Calculated properties

| formula | symmetry | theory | remark | formation energy [eV per atom] | measured |
|---|---|---|---|---|---|
| CaAs2 | Pnma | PET-OMAD-S (machine-learned potential) | - | -0.77 | - |
| Mo3S2SeTe3 | Cm | r2SCAN+rVV10+SOC | doubtful: it includes the strain energy of another functional's geometry | -0.61 | - |
| Y2AsSb | P6_3/mmc | GGA-PBEsol | - | -1.36 | - |
| C6NH6Br3 | P2_1/m | r2SCAN+D3(BJ) | - | -0.20 | - |
| Ir3Ge | I4/mcm | optB86b-vdW | doubtful: it includes the strain energy of another functional's geometry | -0.08 | - |
| Y2CuGa | P4/mmm | GGA-PBEsol | - | -0.43 | - |
| W4MoS6Te4 | Cm | HSE06+D3(BJ) | doubtful: it includes the strain energy of another functional's geometry | -0.63 | - |
| Zr4NbN4 | I4/m | vdW-DF3-opt1 | doubtful: it includes the strain energy of another functional's geometry | -1.76 | - |
| V3Ru2Fe2 | R-3m | GGA-PBEsol | - | -0.16 | - |
| Ti3VCo4 | P4/mmm | r²SCAN | - | -0.36 | - |
| HfZrVS6 | Cm | r2SCAN+D3(BJ)-ATM | doubtful: it includes the strain energy of another functional's geometry | -1.57 | - |
| stishovite (silica) | - | DFT-LDA | doubtful: it includes the strain energy of another functional's geometry | -3.16 | formation enthalpy -874.4 kJ/mol (stishovite, 298 K) |
| LaPtPdGa2 | P4/nmm | PET-OMat-S (machine-learned potential) | - | -0.93 | - |
| Tl2VClF5 | I4mm | GGA-PBEsol | - | -2.15 | - |
| V2RuSi2 | P4/mbm | PET-OMat-S (machine-learned potential) | - | -0.45 | - |
| Nb2MoZn | P4/mmm | HSE | doubtful: it includes the strain energy of another functional's geometry | -0.09 | - |
| NiPtAl | Pnma | PET-OMat-S (machine-learned potential) | - | -0.74 | - |
| Cu4Ga3AlO8 | P-3m1 | MACE-MPA-0 (machine-learned potential) | - | -1.64 | - |
| Ti4Sb4TeSe3 | C2 | PET-MAD-S 1.6 (machine-learned potential) | - | -0.71 | - |
| VMo2 | Cmcm | r2SCAN+D3(BJ) | - | -0.12 | - |
| GaAl2N3 | Cc | HSE | - | -1.17 | - |
| Sc2Pt5Zn | Pbam | GGA-PBEsol | - | -1.07 | - |
| Pb6Se5Te | P-3m1 | r²SCAN | - | -0.65 | - |
| TaVMo2S6Se2 | Pm | SOGGA11 | doubtful: it includes the strain energy of another functional's geometry | -0.81 | - |